Computed values

intermetallic MgIn (P4/mmm, #123), under biaxial strain of +2% in the (110) plane, other dimensions fixed / PW91 / average DOS within approximately ±0.2 eV of the Fermi level 0.435 states/eV per atom / Fermi velocity averaged over the Fermi surface 12.31 10⁵ m/s
ZrSnSe4 (P-4m2), at 4 GPa / DFT (LDA) / average DOS within approximately ±0.2 eV of the Fermi level 0.189 states/eV per atom